DFT results

compound	space group	method	remark	electron density-of-states effective mass (HSE06) [m_0]
delafossite copper indium oxide	-	HSE06 with spin-orbit coupling where it matters, at 300 K	-	0.46
V3MoO6	R3	HSE06 with spin-orbit coupling where it matters, at 300 K	without spin-orbit coupling	2.97